First-principles data

At the transition-state theory on r2SCAN+rVV10 level, bis(ethylcyclopentadienyl)ruthenium adsorbed on a full inhibitor layer of butanoic acid (bound by nPrCOOH → C4H7O2* + ½ H2; 6.3 per nm²), less one molecule per cell, on Ru(0001) (clean surface) (10 Pa gas pressure, 1.57 nm² cell) (remark: not checked against measurements; with estimated vibrations) shows a log10(equilibrium coverage) of the molecularly adsorbed species at 250 °C, as a fraction of sites and with reactions neglected of -10.2.

At the transition-state theory on HSE06-D3(BJ)//r2SCAN+rVV10 level, bis(ethylcyclopentadienyl)ruthenium adsorbed on a full inhibitor layer of 2,2,6,6-tetramethyl-3,5-heptanedione (enol) (bound by Hthd + OH* → C11H19O2* + H2O; 1.4 per nm²), less one molecule per cell, on OH-terminated amorphous SiO₂ (4.1 OH nm⁻²) (10 Pa gas pressure, 1.45 nm² cell) (remark: not checked against measurements; one patch of a glass that a learned potential made; the slab has a lower form; with estimated vibrations) shows a log10(equilibrium coverage) of the molecularly adsorbed species at 250 °C, as a fraction of sites and with reactions neglected of -4.8.

At the transition-state theory on r2SCAN+rVV10 level, methoxytrimethylsilane adsorbed on clean (100)-oriented TiN surface (10 Pa gas pressure, 1.16 nm² cell) (remark: not checked against measurements) shows a log10(equilibrium coverage) of the molecularly adsorbed species at 250 °C, as a fraction of sites and with reactions neglected of -5.2.

At the transition-state theory on optB88-vdW//r2SCAN+rVV10 level, bis(ethylcyclopentadienyl)ruthenium adsorbed on a full inhibitor layer of bis(dimethylamino)dimethylsilane (bound by SiMe2(NMe2)2 → SiC4H12N* + C2H6N*; 1.3 per nm²), less one molecule per cell, on W(110) (clean surface) (10 Pa gas pressure, 1.48 nm² cell) (remark: not checked against measurements; with estimated vibrations) shows a log10(equilibrium coverage) of the molecularly adsorbed species at 250 °C, as a fraction of sites and with reactions neglected of 0.0.

At the transition-state theory on optB88-vdW//r2SCAN+rVV10 level, H2 adsorbed on amorphous Si3N4 with 4.3 NH2 and 4.3 NH per nm², carrying the product of N-H* + MoOF4 → N-MoOF3* + HF (1.16 nm² cell, gas at 10 Pa) (remark: not checked against measurements; one patch of a glass that a learned potential made; the slab has a lower form) shows a log10(equilibrium coverage) of the molecularly adsorbed species at 250 °C, as a fraction of sites and with reactions neglected of -7.6.

At the transition-state theory on HSE06-D3(BJ)//r2SCAN+rVV10 level, trimethylaluminium adsorbed on a full inhibitor layer of aniline (bound by aniline + OH* → C6H6N* + H2O; 4.5 per nm²) on OH-terminated amorphous Al₂O₃ (7.2 OH nm⁻²) (10 Pa gas pressure, 1.11 nm² cell) (remark: not checked against measurements; one patch of a glass that a learned potential made; the slab has a lower form; with estimated vibrations) shows a log10(equilibrium coverage) of the molecularly adsorbed species at 250 °C, as a fraction of sites and with reactions neglected of -12.1.

According to transition-state theory on optB88-vdW//r2SCAN+rVV10, Si2Cl6 adsorbed on Cu(111) (clean surface) (10 Pa gas pressure, 0.88 nm² cell) (remark: not checked against measurements; a lower, reacted state exists) has a log10(equilibrium coverage) of the molecularly adsorbed species at 250 °C, as a fraction of sites and with reactions neglected of -7.3.

At the transition-state theory on rev-vdW-DF2//r2SCAN+rVV10 level, tetrakis(tert-butoxo)hafnium adsorbed on a full inhibitor layer of butanethiol (bound by BuSH + OH* → C4H9S* + H2O; 3.3 per nm²), less one molecule per cell, on amorphous HfO2 with 6.7 OH per nm² (1.19 nm² cell, gas at 10 Pa) (remark: not checked against measurements; crowded by its periodic images; one patch of a glass that a learned potential made; with estimated vibrations) shows a log10(equilibrium coverage) of the molecularly adsorbed species at 250 °C, as a fraction of sites and with reactions neglected of -9.7.